Calculated properties

transition-state theory with Eckart tunneling on CCSD(T)//ωB97X-D3(BJ) predicts that the gas-phase reaction MoO2Cl2 + PH3 → MoO2(PH2)Cl + HCl (remark: the same calculation in ωB97M-V missed its lab check on rates; its basis overbinds saddles with such heavy atoms, so the barrier is probably too low) has a log10 k at 100 °C (high-pressure limit, k in cm³ molecule⁻¹ s⁻¹) of -30.2, a log10 k at 200 °C (high-pressure limit, k in cm³ molecule⁻¹ s⁻¹) of -26.6, a log10 k at 300 °C (high-pressure limit, k in cm³ molecule⁻¹ s⁻¹) of -24.2 and a log10 k at 400 °C (high-pressure limit, k in cm³ molecule⁻¹ s⁻¹) of -22.5. transition-state theory with Eckart tunneling on CCSD(T)//ωB97X-D3(BJ) gives the gas-phase protolysis SiH2INH2 + NH3 → SiH2(NH2)2 + HI (remark: the same calculation in ωB97M-V missed its lab check on rates; a lower saddle may exist; its basis overbinds saddles with such heavy atoms, so the barrier is probably too low) a log10 k at 100 °C (high-pressure limit, k in cm³ molecule⁻¹ s⁻¹) of -19.9, a log10 k at 200 °C (high-pressure limit, k in cm³ molecule⁻¹ s⁻¹) of -18.6, a log10 k at 300 °C (high-pressure limit, k in cm³ molecule⁻¹ s⁻¹) of -17.7 and a log10 k at 400 °C (high-pressure limit, k in cm³ molecule⁻¹ s⁻¹) of -17.1. transition-state theory with Eckart tunneling on PBE0-D3(BJ)//ωB97X-D3(BJ) predicts that the metathesis reaction IrHF5 + AlH3 → IrH2F4 + AlH2F in the gas phase (remark: not checked against measurements; in ωB97M-V at 300 °C it's limited by collisions, so only an upper bound; needs a change of spin, so may be far slower; overstated, as the saddle lies below the reactants; a path in another spin may be far faster; strong spin-orbit coupling is left out) has a log10 of the second-order rate constant (cm^3 molecule^-1 s^-1) for the S = 3/2 pathway at 100 °C in the infinite-pressure limit of -9.4, a log10 of the second-order rate constant (cm^3 molecule^-1 s^-1) for the S = 3/2 pathway at 200 °C in the infinite-pressure limit of -9.3, a log10 of the second-order rate constant (cm^3 molecule^-1 s^-1) for the S = 3/2 pathway at 300 °C in the infinite-pressure limit of -9.3 and a log10 of the second-order rate constant (cm^3 molecule^-1 s^-1) for the S = 3/2 pathway at 400 °C in the infinite-pressure limit of -9.2. transition-state theory with Eckart tunneling on r2SCAN-D4//ωB97X-D3(BJ) predicts that the gas-phase silylation Ta((CH3)3CN)(N(CH3)2)3 + SiH2Cl2 → Ta((CH3)3CN)(N(CH3)2)2(SiHCl2) + HN(CH3)2 (remark: not checked against measurements) has a log10 k at 100 °C (high-pressure limit, k in cm³ molecule⁻¹ s⁻¹) of -26.3, a log10 k at 200 °C (high-pressure limit, k in cm³ molecule⁻¹ s⁻¹) of -24.0, a log10 k at 300 °C (high-pressure limit, k in cm³ molecule⁻¹ s⁻¹) of -22.5 and a log10 k at 400 °C (high-pressure limit, k in cm³ molecule⁻¹ s⁻¹) of -21.4. transition-state theory with Eckart tunneling on PW6B95-D3(BJ)//ωB97X-D3(BJ) predicts that the gas-phase protolysis NbCp(CO)4 + HCl → NbCl(CO)4 + CpH (remark: the same calculation in ωB97M-V missed its lab check on rates; a lower saddle may exist) has a log10 k at 100 °C (high-pressure limit, k in cm³ molecule⁻¹ s⁻¹) of -33.8, a log10 k at 200 °C (high-pressure limit, k in cm³ molecule⁻¹ s⁻¹) of -29.5, a log10 k at 300 °C (high-pressure limit, k in cm³ molecule⁻¹ s⁻¹) of -26.6 and a log10 k at 400 °C (high-pressure limit, k in cm³ molecule⁻¹ s⁻¹) of -24.6. transition-state theory with Eckart tunneling on PW6B95-D3(BJ)//ωB97X-D3(BJ) predicts that the gas-phase oxygen transfer NbHCp2 + N2O → NbH(O)Cp2 + N2 (remark: the same calculation in ωB97M-V missed its lab check on rates; needs a change of spin, so may be far slower; a far lower saddle may exist; overstated, as the saddle lies below the reactants) has a log10 of the high-pressure-limit rate constant (cm³ molecule⁻¹ s⁻¹) for the singlet pathway at 100 °C of -9.4, a log10 of the high-pressure-limit rate constant (cm³ molecule⁻¹ s⁻¹) for the singlet pathway at 200 °C of -9.5, a log10 of the high-pressure-limit rate constant (cm³ molecule⁻¹ s⁻¹) for the singlet pathway at 300 °C of -9.8 and a log10 of the high-pressure-limit rate constant (cm³ molecule⁻¹ s⁻¹) for the singlet pathway at 400 °C of -10.3. transition-state theory with Eckart tunneling on CCSD(T)//ωB97X-D3(BJ) gives the metathesis reaction AlH2Cl + SiH4 → AlH3 + SiH3Cl in the gas phase (remark: not checked against measurements) a log10 k at 100 °C (high-pressure limit, k in cm³ molecule⁻¹ s⁻¹) of -24.8, a log10 k at 200 °C (high-pressure limit, k in cm³ molecule⁻¹ s⁻¹) of -22.2, a log10 k at 300 °C (high-pressure limit, k in cm³ molecule⁻¹ s⁻¹) of -20.5 and a log10 k at 400 °C (high-pressure limit, k in cm³ molecule⁻¹ s⁻¹) of -19.2. transition-state theory with Eckart tunneling on ωB97M-V//ωB97X-D3(BJ) predicts that gas-phase SiH2Cl2 activation by Pt(CH3)2(CO)2 through oxidative addition to yield PtH(SiHCl2)(CH3)2(CO)2 (remark: this method missed its lab check on rates; may be far slower at low pressure) has a log10 k at 100 °C (high-pressure limit, k in cm³ molecule⁻¹ s⁻¹) of -26.2, a log10 k at 200 °C (high-pressure limit, k in cm³ molecule⁻¹ s⁻¹) of -23.9, a log10 k at 300 °C (high-pressure limit, k in cm³ molecule⁻¹ s⁻¹) of -22.4 and a log10 k at 400 °C (high-pressure limit, k in cm³ molecule⁻¹ s⁻¹) of -21.3. transition-state theory with Eckart tunneling on PBE0-D3(BJ)//ωB97X-D3(BJ) predicts that the gas-phase protolysis Sc(Me-amd)3 + H2O2 → Sc(Me-amd)2(OOH) + HMe-amd (HMe-amd: N,N'-dimethylacetamidine, Me-amd: N,N'-dimethylacetamidinate) (remark: the same calculation in ωB97M-V missed its lab check on rates; overstated, as the saddle lies below the reactants) has a log10 k at 100 °C (high-pressure limit, k in cm³ molecule⁻¹ s⁻¹) of -9.5, a log10 k at 200 °C (high-pressure limit, k in cm³ molecule⁻¹ s⁻¹) of -10.3, a log10 k at 300 °C (high-pressure limit, k in cm³ molecule⁻¹ s⁻¹) of -11.2 and a log10 k at 400 °C (high-pressure limit, k in cm³ molecule⁻¹ s⁻¹) of -11.8. transition-state theory with Eckart tunneling on PW6B95-D3(BJ)//ωB97X-D3(BJ) predicts that the gas-phase oxidative addition Rh(C2H4)(acac) + N2H4 → Rh(C2H4)(acac)(NH2)2 (acac: acetylacetonate) (remark: the same calculation in ωB97M-V missed its lab check on rates; spin-contaminated; may be far slower at low pressure) has a log10 k at 100 °C (high-pressure limit, k in cm³ molecule⁻¹ s⁻¹) of -20.9, a log10 k at 200 °C (high-pressure limit, k in cm³ molecule⁻¹ s⁻¹) of -19.6, a log10 k at 300 °C (high-pressure limit, k in cm³ molecule⁻¹ s⁻¹) of -18.7 and a log10 k at 400 °C (high-pressure limit, k in cm³ molecule⁻¹ s⁻¹) of -18.0. transition-state theory with Eckart tunneling on PBE0-D3(BJ)//ωB97X-D3(BJ) predicts that the gas-phase protolysis Ti(CH3)(NH2)Cl2 + NH3 → Ti(CH3)(NH2)2Cl + HCl (remark: the same calculation in ωB97M-V missed its lab check on rates) has a log10 k at 100 °C (high-pressure limit, k in cm³ molecule⁻¹ s⁻¹) of -21.4, a log10 k at 200 °C (high-pressure limit, k in cm³ molecule⁻¹ s⁻¹) of -19.5, a log10 k at 300 °C (high-pressure limit, k in cm³ molecule⁻¹ s⁻¹) of -18.4 and a log10 k at 400 °C (high-pressure limit, k in cm³ molecule⁻¹ s⁻¹) of -17.6. transition-state theory with Eckart tunneling on PBE0-D3(BJ)//ωB97X-D3(BJ) gives the gas-phase ligand exchange Ni(dmap)2 + SiH(CH3)3 → NiH(dmap) + Si(CH3)3(OCH(CH2N(CH3)2)(CH3)) (dmap: 1-dimethylamino-2-propoxide) (remark: not checked against measurements; needs a change of spin, so may be far slower; another path, which needs no crossing of spins, may set the rate) a log10 of the HPL rate coefficient (cm³ molecule⁻¹ s⁻¹) on the triplet PES at 100 °C of -20.3, a log10 of the HPL rate coefficient (cm³ molecule⁻¹ s⁻¹) on the triplet PES at 200 °C of -19.1, a log10 of the HPL rate coefficient (cm³ molecule⁻¹ s⁻¹) on the triplet PES at 300 °C of -18.4 and a log10 of the HPL rate coefficient (cm³ molecule⁻¹ s⁻¹) on the triplet PES at 400 °C of -17.8. transition-state theory with Eckart tunneling on PBE0-D3(BJ)//ωB97X-D3(BJ) predicts that the gas-phase reaction of WBr5 with CH3CH(CH3)OH to form W(CH3CH(CH3)O)Br4 by proton transfer and HBr elimination (remark: the same calculation in ωB97M-V missed its lab check on rates; overstated, as the saddle lies below the reactants; strong spin-orbit coupling is left out) has a log10 k at 100 °C (high-pressure limit, k in cm³ molecule⁻¹ s⁻¹) of -14.1, a log10 k at 200 °C (high-pressure limit, k in cm³ molecule⁻¹ s⁻¹) of -14.5, a log10 k at 300 °C (high-pressure limit, k in cm³ molecule⁻¹ s⁻¹) of -14.8 and a log10 k at 400 °C (high-pressure limit, k in cm³ molecule⁻¹ s⁻¹) of -14.9. transition-state theory with Eckart tunneling on ωB97M-V//ωB97X-D3(BJ) gives the gas-phase reaction TaH2Br3 + H2 → TaH3Br2 + HBr (remark: this method missed its lab check on rates) a log10 k at 100 °C (high-pressure limit, k in cm³ molecule⁻¹ s⁻¹) of -29.9, a log10 k at 200 °C (high-pressure limit, k in cm³ molecule⁻¹ s⁻¹) of -25.9, a log10 k at 300 °C (high-pressure limit, k in cm³ molecule⁻¹ s⁻¹) of -23.3 and a log10 k at 400 °C (high-pressure limit, k in cm³ molecule⁻¹ s⁻¹) of -21.5. transition-state theory with Eckart tunneling on r2SCAN-D4//ωB97X-D3(BJ) predicts that gas-phase GeH4 activation by Rh(CH2CHCH2)(CO)2 through oxidative addition to yield RhH(CH2CHCH2)(GeH3)(CO)2 (remark: the same calculation in ωB97M-V missed its lab check on rates; part of the path wasn't followed, so the barrier may be higher; may be far slower at low pressure) has a log10 k at 100 °C (high-pressure limit, k in cm³ molecule⁻¹ s⁻¹) of -14.5, a log10 k at 200 °C (high-pressure limit, k in cm³ molecule⁻¹ s⁻¹) of -14.3, a log10 k at 300 °C (high-pressure limit, k in cm³ molecule⁻¹ s⁻¹) of -14.2 and a log10 k at 400 °C (high-pressure limit, k in cm³ molecule⁻¹ s⁻¹) of -14.1. transition-state theory with Eckart tunneling on PW6B95-D3(BJ)//ωB97X-D3(BJ) predicts that the gas-phase ligand exchange Ti(N(CH3)2)4 + Al(CH3)2Cl → Ti(N(CH3)2)3Cl + Al(N(CH3)2)(CH3)2 (remark: not checked against measurements; a lower saddle may exist; overstated, as the saddle lies below the reactants) has a log10 k at 100 °C (high-pressure limit, k in cm³ molecule⁻¹ s⁻¹) of -9.6, a log10 k at 200 °C (high-pressure limit, k in cm³ molecule⁻¹ s⁻¹) of -9.6, a log10 k at 300 °C (high-pressure limit, k in cm³ molecule⁻¹ s⁻¹) of -10.2 and a log10 k at 400 °C (high-pressure limit, k in cm³ molecule⁻¹ s⁻¹) of -11.0. transition-state theory with Eckart tunneling on r2SCAN-D4//ωB97X-D3(BJ) predicts that the metathesis reaction SiH3F + BH3 → SiH4 + BH2F in the gas phase (remark: not checked against measurements) has a log10 k at 100 °C (high-pressure limit, k in cm³ molecule⁻¹ s⁻¹) of -18.0, a log10 k at 200 °C (high-pressure limit, k in cm³ molecule⁻¹ s⁻¹) of -16.9, a log10 k at 300 °C (high-pressure limit, k in cm³ molecule⁻¹ s⁻¹) of -16.1 and a log10 k at 400 °C (high-pressure limit, k in cm³ molecule⁻¹ s⁻¹) of -15.6. transition-state theory with Eckart tunneling on CCSD(T)//ωB97X-D3(BJ) predicts that the abstraction reaction CoCl2 + SiCl3 → CoCl + SiCl4 in the gas phase (remark: not checked against measurements; in ωB97M-V at 300 °C it's limited by collisions, so only an upper bound; overstated, as the saddle lies below the reactants; its basis overbinds saddles with such heavy atoms, so the barrier is probably too low) has a log10 k at 100 °C (high-pressure limit, k in cm³ molecule⁻¹ s⁻¹) of -9.6, a log10 k at 200 °C (high-pressure limit, k in cm³ molecule⁻¹ s⁻¹) of -9.5, a log10 k at 300 °C (high-pressure limit, k in cm³ molecule⁻¹ s⁻¹) of -9.5 and a log10 k at 400 °C (high-pressure limit, k in cm³ molecule⁻¹ s⁻¹) of -9.4. transition-state theory with Eckart tunneling on PW6B95-D3(BJ)//ωB97X-D3(BJ) gives the gas-phase ligand exchange Ru(Me-amd)2(CO)2 + AlCl3 → Ru(Me-amd)Cl(CO)2 + Al(Me-amd)Cl2 (Me-amd: N,N'-dimethylacetamidinate) (remark: not checked against measurements; in ωB97M-V at 300 °C it's limited by collisions, so only an upper bound; overstated, as the saddle lies below the reactants; the pair may be trapped as a complex) a log10 k at 100 °C (high-pressure limit, k in cm³ molecule⁻¹ s⁻¹) of -9.6, a log10 k at 200 °C (high-pressure limit, k in cm³ molecule⁻¹ s⁻¹) of -9.6, a log10 k at 300 °C (high-pressure limit, k in cm³ molecule⁻¹ s⁻¹) of -9.6 and a log10 k at 400 °C (high-pressure limit, k in cm³ molecule⁻¹ s⁻¹) of -9.5. transition-state theory with Eckart tunneling on ωB97M-V//ωB97X-D3(BJ) gives the gas-phase ligand exchange NbH2F3 + AlH3 → NbH3F2 + AlH2F (remark: not checked against measurements; in ωB97M-V at 300 °C it's limited by collisions, so only an upper bound; overstated, as the saddle lies below the reactants) a log10 k at 100 °C (high-pressure limit, k in cm³ molecule⁻¹ s⁻¹) of -9.4, a log10 k at 200 °C (high-pressure limit, k in cm³ molecule⁻¹ s⁻¹) of -9.3, a log10 k at 300 °C (high-pressure limit, k in cm³ molecule⁻¹ s⁻¹) of -9.3 and a log10 k at 400 °C (high-pressure limit, k in cm³ molecule⁻¹ s⁻¹) of -9.2. transition-state theory with Eckart tunneling on ωB97M-V//ωB97X-D3(BJ) predicts that the gas-phase reaction of MoBr4 with HN(CH3)2 to form Mo(N(CH3)2)Br3 by proton transfer and HBr elimination (remark: this method missed its lab check on rates) has a log10 k at 100 °C (high-pressure limit, k in cm³ molecule⁻¹ s⁻¹) of -18.2, a log10 k at 200 °C (high-pressure limit, k in cm³ molecule⁻¹ s⁻¹) of -17.3, a log10 k at 300 °C (high-pressure limit, k in cm³ molecule⁻¹ s⁻¹) of -16.7 and a log10 k at 400 °C (high-pressure limit, k in cm³ molecule⁻¹ s⁻¹) of -16.2. transition-state theory with Eckart tunneling on r2SCAN-D4//ωB97X-D3(BJ) gives the gas-phase protolysis TaH2(NH2)Cp2 + NH3 → TaH(NH2)2Cp2 + H2 (remark: the same calculation in ωB97M-V missed its lab check on rates) a log10 k at 100 °C (high-pressure limit, k in cm³ molecule⁻¹ s⁻¹) of -27.8, a log10 k at 200 °C (high-pressure limit, k in cm³ molecule⁻¹ s⁻¹) of -24.7, a log10 k at 300 °C (high-pressure limit, k in cm³ molecule⁻¹ s⁻¹) of -22.6 and a log10 k at 400 °C (high-pressure limit, k in cm³ molecule⁻¹ s⁻¹) of -21.1. transition-state theory with Eckart tunneling on PW6B95-D3(BJ)//ωB97X-D3(BJ) (ωB97X-V for some structures) gives the gas-phase protolysis Ru(CH3)Cp(CO)2 + HCOOH → Ru(HCOO)(CH3)(CO)2 + CpH (remark: the same calculation in ωB97M-V missed its lab check on rates; part of the path wasn't followed, so the barrier may be higher) a log10 k at 100 °C (high-pressure limit, k in cm³ molecule⁻¹ s⁻¹) of -35.7, a log10 k at 200 °C (high-pressure limit, k in cm³ molecule⁻¹ s⁻¹) of -31.3, a log10 k at 300 °C (high-pressure limit, k in cm³ molecule⁻¹ s⁻¹) of -28.4 and a log10 k at 400 °C (high-pressure limit, k in cm³ molecule⁻¹ s⁻¹) of -26.3. transition-state theory with Eckart tunneling on PW6B95-D3(BJ)//ωB97X-D3(BJ) gives gas-phase Si2H6 activation by IrCl3 through oxidative addition to yield Ir(SiH3)2Cl3 (remark: the same calculation in ωB97M-V missed its lab check on rates; in ωB97M-V at 300 °C it's limited by collisions, so only an upper bound; needs a change of spin, so may be far slower; overstated, as the saddle lies below the reactants; may be far slower at low pressure; strong spin-orbit coupling is left out) a log10 of the HPL rate coefficient (cm³ molecule⁻¹ s⁻¹) on the triplet PES at 100 °C of -9.5, a log10 of the HPL rate coefficient (cm³ molecule⁻¹ s⁻¹) on the triplet PES at 200 °C of -9.5, a log10 of the HPL rate coefficient (cm³ molecule⁻¹ s⁻¹) on the triplet PES at 300 °C of -9.4 and a log10 of the HPL rate coefficient (cm³ molecule⁻¹ s⁻¹) on the triplet PES at 400 °C of -9.4. transition-state theory with Eckart tunneling on ωB97M-V//ωB97X-D3(BJ) gives gas-phase SiHCl3 activation by PtCl2(CO) through oxidative addition to yield PtH(SiCl3)Cl2(CO) (remark: this method missed its lab check on rates; overstated, as the saddle lies below the reactants; may be far slower at low pressure; another path may be far faster) a log10 k at 100 °C (high-pressure limit, k in cm³ molecule⁻¹ s⁻¹) of -11.2, a log10 k at 200 °C (high-pressure limit, k in cm³ molecule⁻¹ s⁻¹) of -12.1, a log10 k at 300 °C (high-pressure limit, k in cm³ molecule⁻¹ s⁻¹) of -12.7 and a log10 k at 400 °C (high-pressure limit, k in cm³ molecule⁻¹ s⁻¹) of -13.1. transition-state theory with Eckart tunneling on r2SCAN-D4//ωB97X-D3(BJ) gives the gas-phase abstraction Sc(acac)3 + CH3 → Sc(CH3C(O)CHC(CH2)O)(acac)2 + CH4 (acac: acetylacetonate) (remark: not checked against measurements) a log10 k at 100 °C (high-pressure limit, k in cm³ molecule⁻¹ s⁻¹) of -15.5, a log10 k at 200 °C (high-pressure limit, k in cm³ molecule⁻¹ s⁻¹) of -15.1, a log10 k at 300 °C (high-pressure limit, k in cm³ molecule⁻¹ s⁻¹) of -14.8 and a log10 k at 400 °C (high-pressure limit, k in cm³ molecule⁻¹ s⁻¹) of -14.5. transition-state theory with Eckart tunneling on CCSD(T)//ωB97X-D3(BJ) predicts that the gas-phase reaction Si(CH3)2(N(CH3)2)(OH) + H2O → Si(CH3)(N(CH3)2)(OH)2 + CH4 (remark: the same calculation in ωB97M-V missed its lab check on rates) has a log10 k at 100 °C (high-pressure limit, k in cm³ molecule⁻¹ s⁻¹) of -40.2, a log10 k at 200 °C (high-pressure limit, k in cm³ molecule⁻¹ s⁻¹) of -35.0, a log10 k at 300 °C (high-pressure limit, k in cm³ molecule⁻¹ s⁻¹) of -31.4 and a log10 k at 400 °C (high-pressure limit, k in cm³ molecule⁻¹ s⁻¹) of -28.9. transition-state theory with Eckart tunneling on r2SCAN-D4//ωB97X-D3(BJ) gives the gas-phase reaction Ru(EtCp)(dmpd) + Si(NH2)4 → Ru(dmpd)(NH2) + Si(NH2)3(cyclo[C(CH2CH3)CHCHCHCH]) (second reactant: a molecular model of an amino group; surface modeled: silicon nitride; dmpd: 2,4-dimethylpentadienyl) (remark: not checked against measurements; another of the model's groups binds in the highest saddle, which may lie too low; a lower saddle may exist) a log10 k at 100 °C (high-pressure limit, k in cm³ molecule⁻¹ s⁻¹) of -47.0, a log10 k at 200 °C (high-pressure limit, k in cm³ molecule⁻¹ s⁻¹) of -39.7, a log10 k at 300 °C (high-pressure limit, k in cm³ molecule⁻¹ s⁻¹) of -35.7 and a log10 k at 400 °C (high-pressure limit, k in cm³ molecule⁻¹ s⁻¹) of -32.8. transition-state theory with Eckart tunneling on ωB97M-V//ωB97X-D3(BJ) gives the abstraction reaction B(CH3)3 + OH → B(CH2)(CH3)2 + H2O in the gas phase a log10 k at 100 °C (high-pressure limit, k in cm³ molecule⁻¹ s⁻¹) of -12.6, a log10 k at 200 °C (high-pressure limit, k in cm³ molecule⁻¹ s⁻¹) of -12.4, a log10 k at 300 °C (high-pressure limit, k in cm³ molecule⁻¹ s⁻¹) of -12.3 and a log10 k at 400 °C (high-pressure limit, k in cm³ molecule⁻¹ s⁻¹) of -12.2. transition-state theory with Eckart tunneling on ωB97M-V//ωB97X-D3(BJ) predicts that the gas-phase reaction Ti(OH)2Cl2 + H2O → Ti(OH)3Cl + HCl (remark: this method missed its lab check on rates) has a log10 k at 100 °C (high-pressure limit, k in cm³ molecule⁻¹ s⁻¹) of -17.5, a log10 k at 200 °C (high-pressure limit, k in cm³ molecule⁻¹ s⁻¹) of -16.7, a log10 k at 300 °C (high-pressure limit, k in cm³ molecule⁻¹ s⁻¹) of -16.1 and a log10 k at 400 °C (high-pressure limit, k in cm³ molecule⁻¹ s⁻¹) of -15.6. transition-state theory with Eckart tunneling on r2SCAN-D4//ωB97X-D3(BJ) gives the gas-phase protolysis Ru(Me-amd)2(CO)2 + H2O2 → Ru(Me-amd)(OOH)(CO)2 + HMe-amd (HMe-amd: N,N'-dimethylacetamidine, Me-amd: N,N'-dimethylacetamidinate) (remark: the same calculation in ωB97M-V missed its lab check on rates) a log10 k at 100 °C (high-pressure limit, k in cm³ molecule⁻¹ s⁻¹) of -17.6, a log10 k at 200 °C (high-pressure limit, k in cm³ molecule⁻¹ s⁻¹) of -17.0, a log10 k at 300 °C (high-pressure limit, k in cm³ molecule⁻¹ s⁻¹) of -16.6 and a log10 k at 400 °C (high-pressure limit, k in cm³ molecule⁻¹ s⁻¹) of -16.3. transition-state theory with Eckart tunneling on CCSD(T)//ωB97X-D3(BJ) predicts that the gas-phase reaction SiH2I2 + H2O2 → SiHI2OOH + H2 (remark: the same calculation in ωB97M-V missed its lab check on rates; its basis overbinds saddles with such heavy atoms, so the barrier is probably too low) has a log10 k at 100 °C (high-pressure limit, k in cm³ molecule⁻¹ s⁻¹) of -33.6, a log10 k at 200 °C (high-pressure limit, k in cm³ molecule⁻¹ s⁻¹) of -29.7, a log10 k at 300 °C (high-pressure limit, k in cm³ molecule⁻¹ s⁻¹) of -27.0 and a log10 k at 400 °C (high-pressure limit, k in cm³ molecule⁻¹ s⁻¹) of -25.0.